Crystal & Symmetry & Method & Result \\
\hline
InGa2Al2P5 & Imm2 & GFN1-xTB (tight binding) & shear modulus (Hill average) 35.04 GPa; Young's modulus (Hill average) 90.34 GPa; Poisson's ratio (Hill average) 0.289; Vickers hardness (empirical estimate) 5.291 GPa; longitudinal speed of sound in a polycrystal 5.895 km/s; transverse speed of sound in a polycrystal 3.211 km/s \\
Ac$_4$N$_2$O$_2$BrCl & Cm & MACE-MPA-0 (machine-learned potential) & shear modulus (Hill average) 25.82 GPa; Young's modulus (Hill average) 66.96 GPa; highest zone-centre vibration of the computed cell 465.1 cm⁻¹; Poisson's ratio (Hill average) 0.296; longitudinal speed of sound in a polycrystal 3.480 km/s; transverse speed of sound in a polycrystal 1.872 km/s \\
Ba$_4$SiGeO$_4$Se$_4$ & Pm & MACE-MPA-0 (machine-learned potential) & shear modulus (Hill average) 17.59 GPa; Young's modulus (Hill average) 45.27 GPa; Poisson's ratio (Hill average) 0.287; longitudinal speed of sound in a polycrystal 3.426 km/s; transverse speed of sound in a polycrystal 1.873 km/s; elastic Debye temperature 214.5 K \\
Ta$_2$VC$_3$ & P4/mmm & PET-OMat-S (machine-learned potential) & shear modulus (Hill average) 186.5 GPa; Young's modulus (Hill average) 465.2 GPa; elastic constant C11 549.9 GPa; elastic constant C12 227.9 GPa; elastic constant C13 147.8 GPa; elastic constant C33 613.1 GPa \\
CdPb$_3$Sn$_2$S$_6$ & Pm & DFT-PBEsol & shear modulus (Hill average) 24.71 GPa; Young's modulus (Hill average) 64.17 GPa; highest zone-centre vibration of the computed cell 243.1 cm⁻¹; energy of mixing from Pb2SnS3 and Cd2SnS3 in the Pmmn structure 12.20 meV/atom; Poisson's ratio (Hill average) 0.298; longitudinal speed of sound in a polycrystal 3.592 km/s \\
SrMgAg2In2 & P-3m1 & PET-MAD-S 1.6 (machine-learned potential) & shear modulus (Hill average) 18.56 GPa; Young's modulus (Hill average) 49.20 GPa; elastic constant C11 96.97 GPa; elastic constant C12 50.73 GPa; elastic constant C13 23.26 GPa; elastic constant C33 58.88 GPa \\
Ba$_3$SrHf$_2$Se$_4$S$_4$ & P1 & DFT-PBEsol & shear modulus (Hill average) 12.03 GPa; Young's modulus (Hill average) 31.90 GPa; highest zone-centre vibration of the computed cell 370.8 cm⁻¹; energy of mixing from Ba3SrHf2S8 and Ba3SrHf2Se8 in the C2 structure -5.745 meV/atom; Poisson's ratio (Hill average) 0.326; longitudinal speed of sound in a polycrystal 3.047 km/s \\
Mg$_2$Sc$_6$N & Fm-3m & PET-OMAD-S (machine-learned potential) & shear modulus (Hill average) 33.70 GPa; Young's modulus (Hill average) 85.14 GPa; elastic constant C11 85.17 GPa; elastic constant C12 47.35 GPa; elastic constant C44 49.60 GPa; Poisson's ratio (Hill average) 0.263 \\